Calculated properties

Mg3Zn4O7 [No. 160] (R3m atomic arrangement with 29% mixed pairs) was studied in rigid-ion Morse (force field), where its Voigt–Reuss–Hill shear modulus equals 34.29 GPa, its Young's modulus (Voigt–Reuss–Hill average) equals 94.99 GPa, its C11 equals 206.1 GPa, its C12 equals 112.0 GPa, its C13 equals 94.74 GPa and its C33 equals 223.0 GPa.